{"compound": "AcAgBi2", "space_group": "P4/nmm", "system": "(102) surface", "method": "r2SCAN+rVV10", "work function [eV]": 3.7}
{"compound": "CoGa2 (100)", "space_group": "P4/mmm", "system": "treated as non-magnetic", "method": "r2SCAN+rVV10", "work function [eV]": 4.5}
{"compound": "Mg3In (0001)", "space_group": "P63/mmc", "method": "LDA", "work function [eV]": 3.8}
{"compound": "T2-phase Ta5GeB2 (001)", "method": "r2SCAN", "work function [eV]": 4.6}
{"compound": "ε1-Cu3Ge", "space_group": "Pmmn", "system": "(001) surface", "measured": "Cu3Ge (Pmmn): work function 4.47 eV (epitaxial film on sapphire, average value, Kelvin probe force microscopy)", "method": "r2SCAN", "work function [eV]": 4.6}
{"compound": "Fe3Co5", "space_group": "Cmmm", "system": "(111) surface", "method": "r2SCAN", "work function [eV]": 4.4}
{"compound": "Ti2NbZn (112)", "space_group": "I4/mmm", "method": "r2SCAN", "work function [eV]": 4.4}
{"compound": "Nb4V2Si5 (121)", "space_group": "Ibam", "method": "r2SCAN", "work function [eV]": 4.2}
{"compound": "Fe3Pd4Cu (104)", "space_group": "P4/mmm", "method": "r2SCAN", "work function [eV]": 4.7}
{"compound": "Hf3CuSi3 (113)", "space_group": "C2/m", "method": "r2SCAN", "work function [eV]": 4.4}
{"compound": "PrNiO3", "space_group": "R-3c", "system": "(11-20) surface", "method": "r2SCAN", "work function [eV]": 5.9}
{"compound": "Sr2ZnGeSi2 (10-14)", "space_group": "P63/mmc", "method": "r2SCAN", "work function [eV]": 3.5}
{"compound": "Cu3Be (102)", "space_group": "P4/mmm", "method": "r2SCAN", "work function [eV]": 5.0}
{"compound": "Li6AgCd2 (11-20)", "space_group": "R-3m", "method": "r2SCAN", "work function [eV]": 2.9}
{"compound": "CrGa4", "space_group": "Pnnm", "system": "(001) surface", "method": "r2SCAN", "work function [eV]": 4.5}
{"compound": "Sc2Re2B2C", "space_group": "C2/m", "system": "(31-2) surface", "method": "r2SCAN", "work function [eV]": 4.2}
{"compound": "CoNb3S6", "space_group": "P6322", "system": "(0001) surface", "method": "r2SCAN+rVV10", "work function [eV]": 4.7}
{"compound": "MnNi2", "space_group": "Cmmm", "system": "(100) surface", "method": "r2SCAN", "work function [eV]": 4.5}
{"compound": "TiTa8 (301)", "space_group": "I4/mmm", "method": "r2SCAN", "work function [eV]": 4.8}
{"compound": "CaNi4As3 (201)", "space_group": "Pnma", "system": "treated as non-magnetic", "method": "r2SCAN", "work function [eV]": 3.9}
{"compound": "V2GeN (10-12)", "space_group": "P63/mmc", "method": "r2SCAN", "work function [eV]": 4.0}
{"compound": "oP10-CrB4 (101)", "system": "treated as non-magnetic", "method": "r2SCAN", "work function [eV]": 5.3}
{"compound": "Th2NiP2 (11-28)", "space_group": "P63/mmc", "system": "treated as non-magnetic", "method": "r2SCAN", "work function [eV]": 3.0}
{"compound": "Yb2Fe3O7", "space_group": "P63/mmc", "system": "(10-12) surface", "method": "r2SCAN", "work function [eV]": 4.6}
{"compound": "orthorhombic Fe3B", "space_group": "Pnma", "system": "(011) surface", "method": "r2SCAN", "work function [eV]": 4.2}
{"compound": "W2N3 (0001)", "space_group": "P63/mmc", "method": "r2SCAN", "work function [eV]": 7.2}
{"compound": "MnFeGa2 (111)", "space_group": "P4/mmm", "method": "r2SCAN", "work function [eV]": 4.6}
{"compound": "Co2TaAl (111)", "space_group": "Fm-3m", "method": "r2SCAN", "work function [eV]": 4.5}
{"compound": "Hf5Te4", "space_group": "I4/m", "system": "(110) surface", "method": "r2SCAN+rVV10", "work function [eV]": 3.5}
{"compound": "Mg2Rh3Si (132)", "space_group": "Cmmm", "method": "r2SCAN", "work function [eV]": 4.3}
{"compound": "CoAlGe (101)", "space_group": "Pnma", "method": "r2SCAN", "work function [eV]": 4.2}
{"compound": "ScCuSi", "space_group": "P-62m", "system": "(20-21) surface", "method": "r2SCAN", "work function [eV]": 4.0}